| crystal | symmetry | case | theory | atomic volume [Å³/atom] |
|---|---|---|---|---|
| Nb6MnMg | Pm-3 | -2.4% axial strain in the [111] direction | MACE-MPA-0 (machine-learned potential) | 17.6 |